Computed values

AgSnBi intermetallic (R3̄m, no. 166); MACE-MPA-0 (machine-learned potential); elastic constant C44 16.59 GPa; ν_VRH 0.378; vL (polycrystal) 2.191 km/s; transverse acoustic velocity vT in polycrystalline form 0.972 km/s; Debye temperature (elastic) 104.9 K
CrSb₃S₈ (R3̄m, no. 166), two-dimensional crystal, 1 layer; HSE06; calculated electronic band gap 0.00 eV
orthorhombic lanthanum titanium trioxide (Pnma, no. 62), (100) surface, 5.6 Å film; r²SCAN; specific surface energy 1.25 J/m^2
strontium niobium oxide Sr₃Nb₄O₁₂ (Im3̄, no. 204), Nb-site W, 1 in 8; vdW-DF2; substitutional energy 2.33 eV
zirconium rhodium silicide Zr₂Rh₃Si (R3̄m, no. 166), neutral N at an interstitial site, 24-atom cell, from the pure elements; r²SCAN; formation energy -0.08 eV
tungsten rhenium selenide WReSe₄ (Pmmn, no. 59), two-dimensional crystal, 1 layer; LDA; calculated electronic band gap 0.00 eV
CoPt2Ni3 (P3m1), (11-20) surface, 5.3 Å film; PET-OMat-S (machine-learned potential); specific surface energy 2.17 J/m^2
CaPt₂Ga₂ intermetallic (P4/nmm, no. 129), neutral Ga-on-Ca antisite, 30-atom cell; PBEsol; density of states within about 0.4 eV of the Fermi energy 0.377 states/eV per atom
Ni₅Al₃ intermetallic (Pbam, no. 55); MEAM (force field) (remark: doubtful: it relaxed to a cell whose proportions differ from the given one's by over 8%); cell volume per atom 11.7 Å³/atom
Ba₃Au intermetallic, (112̄0) thin film, about 14 Å thick, with Pd for the outermost Au; r²SCAN; WF 2.26 eV
WPd₇ intermetallic (I4/mmm, no. 139), Pd-site Pt (next to 8 Pd and 4 W), 1 in 28; r²SCAN; lattice constant a 3.925 angstrom; c-axis lattice parameter 15.50 angstrom; average distance from the dopant site to its 12 nearest neighbors 2.730 angstrom; change in average atomic volume 0.116 %
4H-silver; r2SCAN+D3(BJ); density of states within about 0.4 eV of the Fermi energy 0.262 states/eV per atom
zirconium nickel germanide ZrNiGe (Pnma, no. 62), (100) surface, 9.8 Å film; PBEsol; density of states within about 0.2 eV of the Fermi energy 0.603 states/eV per atom
BaRh₄Sn₆ intermetallic (I4̄2m, no. 121), (001) surface, 9.6 Å film; HSE06; density of states within about 0.2 eV of the Fermi energy 0.434 states/eV per atom
Zr₆SiSb₂ (P6̄2m, no. 189), (101̄0) surface, 13.0 Å film; r²SCAN; mean nearest-neighbor separation 2.814 angstrom; slab thickness between the outermost nuclei 11.16 angstrom; minimum nearest-neighbour distance 2.679 angstrom
ordered Ba₀.₅Sr₀.₅AgZn (P3̄m1, no. 164); optB88-vdW; calculated electronic band gap 0.00 eV